Relaxed structures from a DFT study of V on Si's site at the C core of the basal 90° Shockley partial in SiC (P63mc)

They can include metastable forms and reference structures, such as a clean host or a free molecule. Learned potentials proposed many of the starting structures, and made any amorphous part.

The defect in the dipole's cell (C448Si447V, charge -1, net moment 2 μB), relaxed in r2SCAN:
896
Lattice="19.5304 -20.1947 -1.4829 17.7455 20.1947 1.5496 0 0 12.3107" pbc="T T T"
C 7.023 -2.967 -0.067
Si 5.343 -2.248 -0.093
C 19.104 -17.97 -0.033
Si 20.904 -17.346 -0.032
C 20.985 -15.451 -0.009
C 15.69 -15.425 -0.014
Si 17.464 -14.802 -0.008
Si 22.779 -14.827 -0.002
C 17.5 -12.909 0.013
C 22.815 -12.92 0.023
Si 15.737 -12.277 0.014
Si 21.043 -12.287 0.021
Si 26.39 -12.31 0.045
C 10.429 -10.419 0.024
C 15.736 -10.398 0.033
C 21.052 -10.391 0.04
Si 13.963 -9.779 0.033
Si 19.272 -9.76 0.04
Si 24.619 -9.745 0.049
C 8.648 -7.956 0.008
Si 10.421 -7.359 0.039
C 31.813 -5.314 0.027
Si 6.942 -4.846 -0.024
Si 28.179 -4.573 0.035
C 33.736 -2.81 -0.007
C 28.17 -2.599 0.001
Si 31.968 -2.149 -0.023
C 26.398 -10.391 0.051
C 13.941 -7.903 0.051
C 19.25 -7.864 0.059
C 24.615 -7.828 0.064
C 29.973 -7.82 0.051
Si 15.696 -7.26 0.059
Si 21.021 -7.23 0.065
Si 26.399 -7.175 0.065
C 10.413 -5.515 0.062
C 15.646 -5.381 0.081
C 20.968 -5.339 0.086
C 26.383 -5.253 0.08
Si 12.142 -4.822 0.081
Si 17.391 -4.728 0.088
Si 22.736 -4.692 0.094
C 12.092 -2.948 0.122
C 17.282 -2.838 0.11
C 22.621 -2.799 0.124
Si 10.329 -2.426 0.145
Si 15.483 -2.219 0.12
Si 20.792 -2.187 0.117
Si 26.224 -2.074 0.131
C 15.277 -0.336 0.132
C 20.578 -0.304 0.136
Si 18.769 0.321 0.124
Si 13.435 0.267 0.197
Si 24.046 0.369 0.194
C 25.841 -0.22 0.3
C 9.916 -0.622 0.37
C 8.363 -0.537 1.146
C 29.622 -0.194 1.302
C 2.934 -0.317 1.416
Si 4.769 0.293 1.375
Si 31.412 0.386 1.424
C 4.939 2.185 1.434
Si 6.785 2.765 1.445
Si 18.247 -17.333 1.507
C 23.658 -15.471 1.533
C 18.329 -15.441 1.528
Si 14.834 -14.777 1.528
Si 20.112 -14.812 1.533
C 14.857 -12.896 1.549
Si 7.768 -7.352 1.541
C 7.781 -5.499 1.526
C 4.439 -2.875 1.454
C 30.999 -2.757 1.529
Si 7.909 -2.381 1.462
Si 2.717 -2.212 1.455
Si 34.671 -2.185 1.526
Si 29.209 -2.05 1.499
C 34.881 -0.291 1.489
Si 36.685 0.333 1.502
C 31.587 2.275 1.498
Si 33.361 2.882 1.512
Si 28.166 3.019 1.525
C 6.823 4.679 1.496
C 28.179 4.867 1.54
Si 29.949 5.45 1.538
C 12.207 9.785 1.549
Si 10.43 10.443 1.542
Si 15.776 10.409 1.55
C 15.8 12.312 1.53
C 21.101 12.284 1.536
Si 17.585 12.932 1.528
Si 22.874 12.889 1.538
Si 12.242 12.977 1.527
C 17.645 14.825 1.507
C 22.913 14.766 1.517
Si 14.1 15.487 1.503
Si 19.437 15.453 1.504
C 19.555 17.349 1.474
Si 17.813 17.996 1.473
C 20.152 -12.913 1.555
C 25.489 -12.942 1.577
Si 13.092 -12.273 1.551
Si 18.384 -12.283 1.556
Si 23.714 -12.295 1.568
C 13.088 -10.408 1.568
C 18.389 -10.395 1.575
C 23.725 -10.387 1.583
Si 11.313 -9.808 1.567
Si 16.613 -9.765 1.576
Si 21.943 -9.754 1.583
Si 27.292 -9.743 1.593
C 11.302 -7.95 1.578
C 16.588 -7.877 1.595
C 21.928 -7.85 1.601
C 27.296 -7.814 1.601
Si 13.053 -7.297 1.593
Si 18.351 -7.243 1.601
Si 23.706 -7.208 1.606
Si 29.08 -7.167 1.589
C 13.019 -5.427 1.62
C 18.295 -5.357 1.623
C 23.665 -5.309 1.626
C 29.093 -5.232 1.576
Si 9.545 -4.92 1.605
Si 14.755 -4.755 1.626
Si 20.052 -4.714 1.63
Si 30.925 -4.658 1.563
Si 25.445 -4.644 1.63
C 10.478 2.231 1.594
C 15.936 2.201 1.642
C 21.248 2.229 1.644
C 26.431 2.389 1.637
Si 12.272 2.77 1.623
Si 17.695 2.835 1.635
Si 22.985 2.876 1.644
C 12.246 4.694 1.595
C 17.614 4.726 1.608
C 22.921 4.759 1.61
Si 8.631 5.298 1.556
Si 14.019 5.337 1.598
Si 19.376 5.363 1.605
Si 24.663 5.429 1.596
C 8.635 7.232 1.552
C 13.996 7.249 1.575
C 19.339 7.257 1.582
C 24.643 7.299 1.578
C 29.954 7.318 1.559
Si 12.205 7.869 1.566
Si 17.557 7.879 1.577
Si 22.868 7.893 1.58
Si 28.18 7.919 1.563
C 17.55 9.772 1.557
C 22.856 9.764 1.564
Si 21.089 10.397 1.557
Si 26.397 10.378 1.567
C 9.565 -3.094 1.668
C 14.661 -2.876 1.655
C 19.935 -2.822 1.653
C 25.351 -2.745 1.667
Si 12.877 -2.251 1.67
Si 18.124 -2.202 1.652
Si 23.486 -2.156 1.667
C 12.652 -0.414 1.72
C 17.924 -0.317 1.665
C 23.219 -0.279 1.719
Si 16.102 0.305 1.674
Si 21.417 0.337 1.679
Si 26.623 0.544 1.882
V 10.57 0.189 1.972
Si 7.517 0.205 2.793
Si 28.833 0.548 2.805
C 5.62 -0.359 2.886
C 19.104 -17.97 3.044
Si 20.903 -17.346 3.045
Si 6.936 -4.856 3.05
C 7.011 -2.986 3.003
Si 5.337 -2.251 2.982
C 32.238 -0.262 2.977
Si 2.076 0.321 2.962
Si 34.037 0.349 3.022
C 7.681 2.106 2.981
C 2.241 2.213 2.985
C 34.206 2.239 3.048
C 29.009 2.394 3.042
Si 4.06 2.825 2.981
Si 30.768 2.943 3.044
Si 5.934 5.332 3.036
C 14.976 14.843 3.046
C 20.29 14.807 3.048
Si 22.073 15.424 3.046
Si 16.78 15.466 3.042
C 16.896 17.364 3.017
C 20.984 -15.451 3.068
C 15.69 -15.425 3.063
Si 17.464 -14.802 3.069
Si 22.779 -14.828 3.076
C 17.5 -12.909 3.091
C 22.815 -12.921 3.101
Si 15.737 -12.277 3.092
Si 21.043 -12.287 3.099
Si 26.389 -12.311 3.123
C 10.429 -10.419 3.102
C 15.736 -10.398 3.11
C 21.052 -10.391 3.117
C 26.398 -10.391 3.129
Si 13.963 -9.779 3.111
Si 19.272 -9.76 3.118
Si 24.619 -9.746 3.126
C 8.647 -7.956 3.086
C 13.941 -7.903 3.129
C 19.25 -7.864 3.137
C 24.615 -7.828 3.142
C 29.973 -7.82 3.128
Si 10.42 -7.358 3.117
Si 15.696 -7.259 3.138
Si 21.022 -7.23 3.143
Si 26.399 -7.175 3.143
C 10.411 -5.513 3.143
C 31.813 -5.314 3.104
Si 28.179 -4.573 3.113
C 33.736 -2.81 3.071
C 28.17 -2.599 3.078
Si 31.969 -2.149 3.054
Si 9.545 2.705 3.107
C 9.521 4.653 3.121
C 14.934 4.711 3.143
C 20.275 4.737 3.149
C 25.545 4.83 3.135
C 30.813 4.815 3.072
Si 11.32 5.301 3.123
Si 16.705 5.351 3.141
Si 22.029 5.38 3.144
Si 27.3 5.465 3.09
C 11.311 7.23 3.107
C 16.671 7.252 3.119
C 21.995 7.266 3.122
C 27.295 7.324 3.1
Si 9.531 7.87 3.093
Si 14.885 7.875 3.112
Si 20.219 7.882 3.118
Si 25.519 7.911 3.113
C 9.537 9.796 3.082
C 14.883 9.776 3.092
C 20.207 9.767 3.098
C 25.511 9.77 3.107
Si 13.105 10.419 3.085
Si 18.438 10.403 3.092
Si 23.738 10.384 3.1
C 13.127 12.333 3.069
C 18.458 12.3 3.071
C 23.739 12.257 3.082
Si 14.921 12.946 3.065
Si 20.235 12.919 3.07
C 15.645 -5.38 3.162
C 20.968 -5.339 3.164
C 26.383 -5.253 3.157
Si 12.134 -4.81 3.16
Si 17.39 -4.727 3.166
Si 22.736 -4.692 3.172
C 12.074 -2.929 3.205
C 17.278 -2.837 3.19
C 22.621 -2.799 3.202
Si 10.303 -2.397 3.248
Si 15.478 -2.216 3.194
Si 20.791 -2.187 3.195
Si 26.224 -2.074 3.209
C 15.262 -0.334 3.227
C 20.577 -0.304 3.214
Si 13.403 0.269 3.231
Si 18.768 0.321 3.202
C 13.232 2.171 3.179
C 18.604 2.214 3.178
C 23.867 2.259 3.189
Si 15.005 2.812 3.172
Si 20.354 2.85 3.177
Si 25.569 2.969 3.174
Si 24.046 0.369 3.272
C 25.841 -0.22 3.377
C 9.748 -0.61 3.671
C 8.241 -0.595 4.26
C 29.622 -0.194 4.379
C 4.436 -2.878 4.533
Si 2.714 -2.214 4.533
C 2.928 -0.319 4.495
Si 4.76 0.29 4.452
Si 31.412 0.386 4.502
C 4.937 2.183 4.514
Si 6.781 2.765 4.523
Si 17.813 17.996 4.55
C 18.007 19.892 4.523
Si 18.246 -17.333 4.585
C 23.657 -15.471 4.611
C 18.329 -15.442 4.605
Si 14.834 -14.777 4.606
Si 20.112 -14.813 4.611
C 14.857 -12.896 4.627
C 20.152 -12.913 4.633
Si 13.092 -12.273 4.629
Si 18.384 -12.283 4.633
Si 23.713 -12.294 4.645
C 13.088 -10.408 4.645
Si 11.313 -9.808 4.644
Si 7.765 -7.355 4.619
C 7.774 -5.504 4.606
Si 30.925 -4.658 4.64
C 31 -2.757 4.607
Si 7.863 -2.417 4.552
Si 34.671 -2.185 4.603
Si 29.209 -2.05 4.577
C 34.881 -0.291 4.566
Si 36.685 0.333 4.579
C 31.587 2.274 4.575
Si 33.361 2.881 4.589
Si 28.166 3.019 4.602
C 6.819 4.679 4.575
C 28.179 4.867 4.618
Si 8.627 5.296 4.637
Si 29.949 5.45 4.616
C 8.634 7.23 4.633
C 29.954 7.318 4.636
Si 12.203 7.866 4.643
Si 28.18 7.919 4.64
C 12.207 9.783 4.627
C 17.551 9.771 4.634
C 22.856 9.764 4.641
Si 10.43 10.442 4.62
Si 15.776 10.409 4.628
Si 21.088 10.396 4.634
Si 26.397 10.378 4.645
C 15.8 12.312 4.608
C 21.099 12.282 4.613
Si 17.585 12.932 4.606
Si 22.872 12.886 4.616
Si 12.243 12.977 4.605
C 17.645 14.825 4.585
C 22.908 14.761 4.593
Si 14.1 15.487 4.581
Si 19.437 15.452 4.581
C 19.555 17.349 4.551
C 25.487 -12.942 4.654
C 18.389 -10.395 4.653
C 23.725 -10.387 4.661
Si 16.613 -9.765 4.654
Si 21.942 -9.754 4.661
Si 27.292 -9.744 4.671
C 11.302 -7.949 4.656
C 16.589 -7.877 4.673
C 21.928 -7.85 4.679
C 27.296 -7.815 4.678
Si 13.052 -7.296 4.669
Si 18.351 -7.242 4.679
Si 23.706 -7.208 4.684
Si 29.08 -7.168 4.666
C 13.016 -5.424 4.695
C 18.295 -5.356 4.701
C 23.665 -5.309 4.704
C 29.093 -5.232 4.654
Si 9.538 -4.926 4.685
Si 14.749 -4.75 4.703
Si 20.052 -4.713 4.707
Si 25.445 -4.644 4.707
C 14.647 -2.859 4.733
C 19.935 -2.821 4.731
C 25.351 -2.745 4.745
Si 12.858 -2.255 4.749
Si 18.123 -2.2 4.729
Si 23.486 -2.156 4.745
C 17.923 -0.316 4.744
Si 16.103 0.308 4.75
C 10.509 2.091 4.713
C 15.934 2.202 4.719
C 21.249 2.229 4.721
C 26.431 2.389 4.715
Si 12.3 2.766 4.708
Si 17.695 2.835 4.712
Si 22.985 2.876 4.721
C 12.236 4.675 4.674
C 17.614 4.726 4.685
C 22.921 4.76 4.687
Si 14.017 5.33 4.674
Si 19.377 5.363 4.683
Si 24.663 5.429 4.673
C 13.992 7.242 4.653
C 19.339 7.257 4.66
C 24.643 7.299 4.655
Si 17.557 7.879 4.654
Si 22.868 7.892 4.657
C 9.538 -3.105 4.756
C 12.566 -0.377 4.823
C 23.219 -0.279 4.797
Si 21.417 0.338 4.757
Si 10.689 0.183 4.979
Si 26.624 0.544 4.959
Si 7.467 0.19 5.855
Si 28.833 0.548 5.883
C 5.601 -0.365 5.973
Si 2.074 0.32 6.042
C 19.103 -17.97 6.122
Si 20.903 -17.346 6.123
C 20.984 -15.451 6.146
C 15.69 -15.425 6.141
Si 17.464 -14.802 6.147
Si 6.93 -4.864 6.134
C 6.994 -2.999 6.097
C 33.737 -2.81 6.148
Si 5.325 -2.258 6.066
Si 31.969 -2.149 6.132
C 32.238 -0.262 6.055
Si 34.038 0.349 6.1
C 7.679 2.099 6.054
C 2.24 2.213 6.063
C 34.206 2.239 6.126
C 29.009 2.394 6.119
Si 4.057 2.825 6.059
Si 30.768 2.943 6.122
C 30.813 4.815 6.15
Si 5.932 5.333 6.113
C 13.127 12.332 6.146
C 18.457 12.299 6.148
Si 14.921 12.946 6.143
Si 20.234 12.917 6.148
C 14.976 14.843 6.123
C 20.289 14.806 6.126
Si 22.071 15.42 6.124
Si 16.78 15.466 6.12
C 16.896 17.364 6.094
Si 22.778 -14.827 6.153
C 17.5 -12.909 6.168
C 22.814 -12.92 6.178
Si 15.737 -12.277 6.169
Si 21.042 -12.286 6.176
Si 26.389 -12.312 6.2
C 10.429 -10.42 6.18
C 15.736 -10.398 6.188
C 21.052 -10.391 6.195
C 26.399 -10.392 6.206
Si 13.963 -9.779 6.188
Si 19.272 -9.76 6.196
Si 24.62 -9.746 6.204
C 8.647 -7.957 6.164
C 13.941 -7.902 6.206
C 19.251 -7.864 6.215
C 24.616 -7.828 6.219
C 29.974 -7.82 6.206
Si 10.421 -7.36 6.195
Si 15.695 -7.258 6.214
Si 21.022 -7.23 6.22
Si 26.399 -7.175 6.221
C 10.412 -5.515 6.22
C 15.644 -5.376 6.237
C 20.968 -5.339 6.241
C 26.384 -5.254 6.235
C 31.813 -5.314 6.182
Si 12.135 -4.815 6.237
Si 17.39 -4.726 6.243
Si 22.737 -4.692 6.249
Si 28.179 -4.573 6.191
C 28.17 -2.599 6.156
Si 9.544 2.689 6.207
C 9.525 4.629 6.191
C 14.934 4.711 6.221
C 20.275 4.737 6.227
C 25.546 4.83 6.213
Si 11.319 5.295 6.203
Si 16.707 5.352 6.219
Si 22.029 5.38 6.222
Si 27.3 5.465 6.168
C 11.31 7.224 6.184
C 16.671 7.252 6.196
C 21.996 7.266 6.199
C 27.295 7.324 6.178
Si 9.53 7.87 6.17
Si 14.883 7.872 6.189
Si 20.219 7.882 6.196
Si 25.519 7.91 6.191
C 9.538 9.795 6.159
C 14.882 9.774 6.169
C 20.207 9.766 6.176
C 25.51 9.77 6.185
Si 13.105 10.419 6.163
Si 18.438 10.403 6.17
Si 23.737 10.383 6.178
C 23.737 12.254 6.16
C 12.076 -2.931 6.282
C 17.276 -2.835 6.266
C 22.621 -2.799 6.279
Si 10.308 -2.402 6.312
Si 15.476 -2.217 6.272
Si 20.792 -2.187 6.272
Si 26.225 -2.074 6.287
C 15.253 -0.333 6.298
C 20.578 -0.303 6.291
Si 13.419 0.279 6.334
Si 18.769 0.323 6.279
Si 24.047 0.369 6.349
C 13.243 2.172 6.266
C 18.605 2.215 6.256
C 23.867 2.259 6.267
Si 15.015 2.816 6.252
Si 20.354 2.85 6.254
Si 25.569 2.969 6.252
C 25.842 -0.22 6.455
C 9.88 -0.572 6.638
C 8.295 -0.561 7.286
C 29.622 -0.194 7.457
Si 4.753 0.291 7.534
C 4.431 -2.879 7.616
Si 7.886 -2.396 7.612
Si 2.711 -2.214 7.614
C 2.925 -0.319 7.575
C 34.881 -0.291 7.645
Si 31.412 0.386 7.579
C 4.936 2.184 7.592
Si 6.78 2.766 7.599
C 19.554 17.349 7.63
Si 17.812 17.996 7.628
C 18.006 19.891 7.601
Si 18.246 -17.333 7.663
C 23.656 -15.47 7.688
C 18.329 -15.441 7.683
Si 14.834 -14.778 7.683
Si 20.112 -14.812 7.688
C 14.857 -12.896 7.705
C 20.151 -12.913 7.711
C 25.487 -12.941 7.731
Si 13.092 -12.273 7.706
Si 18.384 -12.283 7.711
Si 23.713 -12.294 7.722
C 13.089 -10.409 7.723
C 18.389 -10.395 7.73
C 23.725 -10.387 7.738
Si 11.314 -9.81 7.721
Si 16.613 -9.765 7.731
Si 21.942 -9.754 7.738
Si 27.292 -9.743 7.748
C 11.303 -7.951 7.733
C 16.588 -7.876 7.75
Si 7.767 -7.354 7.698
Si 13.053 -7.297 7.746
Si 29.08 -7.167 7.744
C 7.779 -5.502 7.685
C 29.093 -5.232 7.731
Si 30.925 -4.658 7.718
C 31 -2.757 7.684
Si 34.671 -2.185 7.681
Si 29.209 -2.05 7.655
Si 36.685 0.333 7.658
C 31.587 2.274 7.653
Si 33.361 2.881 7.667
Si 28.166 3.019 7.68
C 6.819 4.679 7.651
C 28.179 4.867 7.696
Si 8.628 5.289 7.712
Si 29.949 5.449 7.694
C 8.636 7.225 7.707
C 13.992 7.242 7.731
C 19.339 7.257 7.738
C 24.643 7.299 7.733
C 29.954 7.318 7.714
Si 12.203 7.866 7.721
Si 17.557 7.879 7.732
Si 22.868 7.892 7.735
Si 28.18 7.919 7.718
C 12.207 9.782 7.704
C 17.55 9.771 7.712
C 22.856 9.763 7.719
Si 10.431 10.443 7.697
Si 15.776 10.408 7.705
Si 21.088 10.395 7.712
Si 26.397 10.377 7.723
C 15.8 12.311 7.685
C 21.098 12.28 7.691
Si 17.585 12.932 7.683
Si 22.869 12.883 7.694
Si 12.243 12.977 7.683
C 17.644 14.825 7.663
C 22.903 14.756 7.673
Si 14.1 15.487 7.658
Si 19.436 15.452 7.659
C 21.928 -7.85 7.756
C 27.296 -7.814 7.756
Si 18.351 -7.242 7.756
Si 23.706 -7.208 7.761
C 13.018 -5.426 7.772
C 18.295 -5.356 7.778
C 23.665 -5.309 7.781
Si 9.542 -4.92 7.759
Si 14.75 -4.751 7.781
Si 20.052 -4.713 7.784
Si 25.445 -4.644 7.785
C 9.554 -3.092 7.825
C 14.65 -2.86 7.81
C 19.934 -2.821 7.807
C 25.352 -2.745 7.823
Si 12.863 -2.258 7.83
Si 18.123 -2.201 7.806
Si 23.486 -2.156 7.822
C 17.922 -0.316 7.818
Si 16.104 0.308 7.827
Si 21.419 0.338 7.834
C 10.509 2.089 7.799
C 15.938 2.203 7.797
C 21.249 2.229 7.798
C 26.431 2.389 7.793
Si 12.303 2.769 7.794
Si 17.698 2.836 7.79
Si 22.986 2.876 7.799
C 12.236 4.675 7.753
C 17.614 4.726 7.763
C 22.921 4.76 7.765
Si 14.019 5.331 7.753
Si 19.377 5.364 7.76
Si 24.663 5.429 7.751
C 12.579 -0.375 7.908
C 23.22 -0.279 7.874
Si 26.624 0.544 8.037
Si 10.705 0.188 8.057
Si 7.495 0.206 8.919
C 5.618 -0.36 9.043
Si 28.833 0.548 8.96
Si 5.334 -2.253 9.14
C 32.238 -0.262 9.132
Si 2.075 0.321 9.122
C 7.685 2.108 9.129
C 2.24 2.213 9.141
Si 4.058 2.826 9.137
C 19.103 -17.969 9.2
Si 20.903 -17.345 9.201
C 20.984 -15.451 9.224
C 15.69 -15.425 9.219
Si 17.464 -14.802 9.225
Si 22.778 -14.827 9.231
C 17.5 -12.909 9.246
Si 15.737 -12.277 9.247
C 8.648 -7.956 9.242
Si 6.936 -4.854 9.209
C 7.009 -2.982 9.165
C 33.736 -2.81 9.226
C 28.17 -2.599 9.233
Si 31.969 -2.149 9.21
Si 34.037 0.349 9.178
C 34.206 2.239 9.204
C 29.009 2.394 9.197
Si 30.768 2.943 9.199
C 30.813 4.815 9.227
Si 5.931 5.334 9.19
Si 27.3 5.464 9.246
Si 9.53 7.872 9.245
C 9.538 9.796 9.235
C 14.883 9.775 9.247
Si 13.105 10.419 9.24
Si 18.438 10.403 9.247
C 13.127 12.332 9.224
C 18.457 12.299 9.226
C 23.738 12.255 9.238
Si 14.921 12.946 9.22
Si 20.234 12.917 9.226
C 14.976 14.843 9.201
C 20.287 14.806 9.204
Si 22.069 15.42 9.203
Si 16.78 15.466 9.198
C 16.896 17.364 9.173
C 22.815 -12.92 9.256
Si 21.043 -12.286 9.254
Si 26.388 -12.308 9.276
C 10.429 -10.42 9.257
C 15.736 -10.398 9.265
C 21.052 -10.391 9.273
C 26.398 -10.39 9.284
Si 13.963 -9.78 9.265
Si 19.272 -9.76 9.273
Si 24.619 -9.745 9.282
C 13.942 -7.903 9.283
C 19.25 -7.864 9.292
C 24.615 -7.828 9.297
C 29.973 -7.819 9.283
Si 10.422 -7.361 9.271
Si 15.696 -7.258 9.292
Si 21.022 -7.23 9.298
Si 26.399 -7.175 9.298
C 10.414 -5.517 9.293
C 15.645 -5.377 9.315
C 20.968 -5.339 9.319
C 26.383 -5.253 9.313
C 31.813 -5.314 9.26
Si 12.139 -4.819 9.315
Si 17.391 -4.727 9.321
Si 22.737 -4.692 9.327
Si 28.179 -4.573 9.268
C 17.279 -2.836 9.343
Si 20.792 -2.187 9.349
C 13.246 2.173 9.344
C 18.606 2.215 9.333
C 23.867 2.259 9.344
Si 9.549 2.695 9.293
Si 15.017 2.817 9.332
Si 20.355 2.85 9.332
Si 25.569 2.969 9.33
C 9.526 4.635 9.268
C 14.936 4.712 9.299
C 20.276 4.737 9.304
C 25.545 4.83 9.291
Si 11.32 5.299 9.283
Si 16.708 5.352 9.297
Si 22.029 5.38 9.3
C 11.31 7.226 9.262
C 16.671 7.253 9.274
C 21.996 7.266 9.277
C 27.295 7.324 9.255
Si 14.884 7.873 9.267
Si 20.219 7.882 9.274
Si 25.519 7.91 9.268
C 20.207 9.766 9.254
C 25.511 9.77 9.263
Si 23.737 10.384 9.256
C 12.085 -2.936 9.359
C 22.621 -2.799 9.356
Si 10.321 -2.406 9.39
Si 15.48 -2.218 9.352
Si 26.225 -2.074 9.364
C 15.262 -0.334 9.374
C 20.579 -0.304 9.367
Si 13.432 0.278 9.421
Si 18.771 0.322 9.355
Si 24.046 0.369 9.427
C 25.842 -0.22 9.533
C 9.902 -0.57 9.691
C 8.315 -0.554 10.349
C 29.622 -0.194 10.535
Si 4.771 0.293 10.611
Si 18.246 -17.333 10.741
C 4.44 -2.875 10.692
Si 7.901 -2.388 10.686
Si 2.717 -2.213 10.691
Si 29.209 -2.05 10.732
C 2.936 -0.318 10.652
C 34.88 -0.291 10.722
Si 36.685 0.334 10.736
Si 31.412 0.386 10.657
C 4.939 2.186 10.668
C 31.587 2.275 10.731
Si 6.782 2.77 10.677
Si 33.361 2.881 10.745
C 6.82 4.683 10.726
C 17.644 14.825 10.741
Si 14.1 15.487 10.736
Si 19.436 15.452 10.738
C 19.554 17.349 10.71
Si 17.812 17.996 10.707
C 18.007 19.892 10.681
C 23.658 -15.47 10.766
C 18.329 -15.441 10.761
Si 14.834 -14.777 10.761
Si 20.112 -14.812 10.766
C 14.857 -12.896 10.782
C 20.152 -12.913 10.789
C 25.489 -12.941 10.809
Si 13.092 -12.273 10.784
Si 18.384 -12.283 10.789
Si 23.714 -12.294 10.801
C 13.089 -10.409 10.8
C 18.389 -10.395 10.808
C 23.725 -10.387 10.816
Si 11.313 -9.809 10.799
Si 16.613 -9.765 10.808
Si 21.942 -9.754 10.816
Si 27.291 -9.743 10.826
C 11.303 -7.95 10.811
C 16.589 -7.878 10.827
C 21.928 -7.85 10.834
C 27.296 -7.814 10.834
Si 7.766 -7.352 10.775
Si 13.054 -7.299 10.824
Si 18.351 -7.243 10.834
Si 23.706 -7.208 10.839
Si 29.08 -7.167 10.822
C 7.778 -5.499 10.761
C 13.021 -5.43 10.848
C 29.093 -5.232 10.809
Si 9.544 -4.927 10.832
Si 30.925 -4.658 10.796
C 30.999 -2.757 10.762
Si 34.671 -2.184 10.759
Si 28.166 3.019 10.758
C 12.237 4.678 10.83
C 17.615 4.727 10.841
C 22.921 4.759 10.843
C 28.179 4.867 10.773
Si 8.626 5.306 10.784
Si 14.019 5.332 10.832
Si 19.378 5.364 10.838
Si 24.663 5.429 10.829
Si 29.949 5.45 10.771
C 8.633 7.236 10.78
C 13.992 7.244 10.809
C 19.34 7.258 10.816
C 24.643 7.299 10.811
C 29.954 7.318 10.792
Si 12.204 7.869 10.799
Si 17.558 7.879 10.81
Si 22.868 7.893 10.813
Si 28.18 7.919 10.796
C 12.207 9.784 10.781
C 17.551 9.772 10.79
C 22.856 9.764 10.797
Si 10.43 10.443 10.775
Si 15.776 10.409 10.783
Si 21.088 10.396 10.79
Si 26.397 10.377 10.801
C 15.8 12.312 10.763
C 21.099 12.282 10.769
Si 17.585 12.932 10.761
Si 22.872 12.886 10.771
Si 12.243 12.977 10.76
C 22.908 14.762 10.75
C 18.296 -5.357 10.855
C 23.665 -5.309 10.859
Si 14.752 -4.752 10.859
Si 20.053 -4.714 10.862
Si 25.445 -4.644 10.863
C 9.559 -3.107 10.89
C 14.655 -2.863 10.887
C 19.936 -2.822 10.885
C 25.351 -2.745 10.9
Si 12.87 -2.259 10.909
Si 18.126 -2.201 10.884
Si 23.486 -2.156 10.9
C 17.929 -0.317 10.893
Si 16.113 0.307 10.906
Si 21.417 0.338 10.912
C 10.508 2.096 10.873
C 15.939 2.202 10.875
C 21.249 2.229 10.876
C 26.431 2.389 10.871
Si 12.303 2.769 10.875
Si 17.698 2.836 10.868
Si 22.985 2.876 10.877
C 12.594 -0.378 10.979
C 23.219 -0.279 10.952
Si 10.728 0.192 11.128
Si 26.623 0.544 11.115
Si 7.528 0.218 12.008
Si 28.833 0.548 12.038
C 5.637 -0.357 12.123
C 32.238 -0.262 12.21
Si 2.077 0.322 12.197
C 7.689 2.118 12.204
C 2.241 2.214 12.218
Si 4.06 2.826 12.215
Si 34.037 0.349 12.256
C 34.206 2.239 12.281
C 29.009 2.394 12.275
Si 30.768 2.943 12.277
C 9.52 4.669 12.327
C 30.813 4.815 12.305
Si 5.934 5.333 12.269
Si 27.3 5.465 12.323
C 11.312 7.234 12.338
C 27.295 7.324 12.333
Si 9.531 7.872 12.323
Si 14.885 7.875 12.345
Si 25.519 7.91 12.346
C 9.537 9.797 12.314
C 14.883 9.777 12.324
C 20.207 9.767 12.332
C 25.511 9.77 12.34
Si 13.105 10.42 12.318
Si 18.438 10.404 12.325
Si 23.737 10.384 12.333
C 13.127 12.333 12.302
C 18.458 12.3 12.304
C 23.739 12.256 12.315
Si 14.92 12.946 12.298
Si 20.235 12.919 12.304
C 14.976 14.843 12.279
C 20.291 14.808 12.282
Si 22.073 15.424 12.281
Si 16.779 15.466 12.276
C 16.895 17.364 12.251
C 13.245 2.17 12.42
C 18.605 2.214 12.412
C 23.867 2.259 12.422
Si 9.55 2.739 12.366
Si 15.011 2.815 12.41
Si 20.354 2.85 12.41
Si 25.569 2.969 12.407
C 14.936 4.713 12.376
C 20.275 4.737 12.382
C 25.545 4.83 12.369
Si 11.321 5.307 12.36
Si 16.707 5.352 12.374
Si 22.029 5.38 12.377
C 16.672 7.253 12.351
C 21.996 7.266 12.355
Si 20.219 7.882 12.351
C 18.008 19.892 13.756
